Computed values

MgAl2Se4 (space group R-3m) by r2SCAN+rVV10 => electron Fröhlich coupling constant α 0.57, electron Fröhlich polaron binding energy E_pol 22.9 meV, mode-averaged longitudinal polar-optical phonon energy 40 meV, total (electronic + ionic) dielectric constant used for polaron modeling 8.2
Ba2La2ZnW2O12 (space group R-3) by DFT (r2SCAN) => volume 13.5 Å3/atom
Y2O2(CN2) (space group P-3m1) by r2SCAN+D4 => principal component of the electric field gradient at the nitrogen nucleus 1.50 10²¹ V/m², asymmetry parameter of the electric field gradient at the nitrogen site 0.00, highest ¹⁴N NQR frequency 0.557 MHz
LiMg4In (space group Amm2) by phonons alone in PBEsol, at 300 K => electron λ_mfp(300 K) 16.3 nm
TaNiPt2 (space group I4/mmm) by r2SCAN+rVV10 => net spin moment 0.00 μB per atom
DyPdSb (space group P6_3mc) by DFT (r2SCAN) => volume 22.4 Å3/atom
Cu2ZnSiSe4 (space group Pmn2_1) by DD-r2SCANH with spin-orbit coupling => computed VBM–CBM gap 1.72 eV [expt.: band gap 2.2 eV (orthorhombic, wurtzite-derived)]
TlBa2Nb3O10 (space group P4/mmm) by r2SCAN, averaged at 300 K => ⟨m_h*⟩ 2.18 m₀